First-principles data

Task: estimate the r²SCAN+rVV10+SOC result for GaAlAsSb in Pmm2 (remark: doubtful: it includes the strain energy of another functional's geometry).
Answer: E_form -0.35 eV/atom

Q: What does DFT (r2SCAN) give for Al4CoCu4NiPt2Ta4 in I-42m, #121?
A: The E_form is -0.36 eV/atom.

Task: estimate the DFT (LDA) result for Ni2B in Fm-3m (remark: doubtful: it includes the strain energy of another functional's geometry).
Answer: E_form -0.29 eV/atom
Measurements on Ni2B (tetragonal, I4/mcm) find a formation enthalpy of -63.8 kJ/mol (298 K).

Task: estimate the hybrid DFT (HSE06) result for CoHf2Si2 in C2/m, #12 (remark: doubtful: it includes the strain energy of another functional's geometry).
Answer: E_form -0.78 eV/atom

Q: What does r²SCAN+rVV10 give for Mg6Sn3Sr2 in P-62m, #189 (remark: doubtful: it includes the strain energy of another functional's geometry)?
A: The E_form is -0.39 eV/atom.

Q: What does DFT-PBEsol give for AgCa2Se4Y in P2/m, #10?
A: The E_form is -1.58 eV/atom.

Task: estimate the DFT (r2SCAN) result for Fe2Co2SiGe in Pmn21.
Answer: E_form -0.14 eV/atom

Q: What does DFT (r2SCAN) give for Pd2Se6Te in P-31m, #162?
A: The E_form is -0.17 eV/atom.

Q: What does MACE-MPA-0 (machine-learned potential) give for RuTa2 in P4/mmm, #123?
A: The E_form is -0.29 eV/atom.

Q: What does hybrid DFT (HSE06) give for Al3GaGe2W3 in C2, #5 (remark: doubtful: it includes the strain energy of another functional's geometry)?
A: The E_form is -0.09 eV/atom.

Q: What does DFT (r2SCAN) give for Ag16Bi3Ca4Sb in P-43m, #215?
A: The E_form is -0.24 eV/atom.

Q: What does r²SCAN+D3(BJ) give for VPtSSe3 in Cm?
A: The E_form is -0.64 eV/atom.

Q: What does hybrid DFT (HSE06) give for Co8Ge4LiZn3 in I4/mmm, #139 (remark: doubtful: it includes the strain energy of another functional's geometry)?
A: The E_form is 0.15 eV/atom.

Task: estimate the hybrid DFT (HSE06) result for Pd7Pt2 in P-31m, #162 (remark: doubtful: it includes the strain energy of another functional's geometry).
Answer: E_form -0.02 eV/atom

Task: estimate the TM result for InPdPtY in F-43m, #216 (remark: doubtful: it includes the strain energy of another functional's geometry).
Answer: E_form -0.86 eV/atom

Task: estimate the vdW-DF-cx result for Ag6CaLa2 in P6/mmm, #191 (remark: doubtful: it includes the strain energy of another functional's geometry).
Answer: E_form -0.25 eV/atom

Task: estimate the DFT (LDA) result for a sheet of ReS2Se2W (remark: doubtful: it includes the strain energy of another functional's geometry).
Answer: E_form -0.50 eV/atom

Task: estimate the DFT (r2SCAN) result for Ni6Sn4InBi in Amm2.
Answer: E_form -0.16 eV/atom

Task: estimate the DFT-PBEsol result for AlBMn in C2/m, #12.
Answer: E_form -0.35 eV/atom

Task: estimate the rVV10 result for MoS3TaTe in P2/m, #10.
Answer: E_form -0.82 eV/atom

Task: estimate the hybrid DFT (HSE06) result for AcNaPb2S4 in I-4m2, #119.
Answer: E_form -1.27 eV/atom

Q: What does DFT (r2SCAN) give for BaCu2Ni in R-3m, #166?
A: The E_form is 0.01 eV/atom.

Task: estimate the MACE-MPA-0 (machine-learned potential) result for ordered AlAs0.8Sb0.2 in Imm2, #44.
Answer: E_form -0.41 eV/atom

Task: estimate the TM result for Al2La3Sn2Tl2 in Cm, #8.
Answer: E_form -0.54 eV/atom

Task: estimate the PET-OMat-S (machine-learned potential) result for CuInSn in R-3m, #166.
Answer: E_form -0.01 eV/atom

Task: estimate the DFT (r2SCAN) result for Hf5ZrCo2 in Cm.
Answer: E_form -0.15 eV/atom

Task: estimate the MACE-MPA-0 (machine-learned potential) result for Au2Ag3 in Immm.
Answer: E_form -0.05 eV/atom

Task: estimate the DFT (r2SCAN) result for Cd8La2LiZn in Pmm2, #25.
Answer: E_form -0.27 eV/atom

Task: estimate the TM result for O8SnZr3 in P-43m, #215.
Answer: E_form -3.10 eV/atom

Task: estimate the DFT-PBEsol result for AgCa3In2 in P4/mmm, #123.
Answer: E_form -0.43 eV/atom

Q: What does PET-OMAD-S (machine-learned potential) give for AuCuSi2Sr in I-4m2, #119?
A: The E_form is -0.48 eV/atom.

Q: What does hybrid DFT (HSE06) give for CoH3Lu in Cmcm, #63 (remark: doubtful: it includes the strain energy of another functional's geometry)?
A: The E_form is -0.46 eV/atom.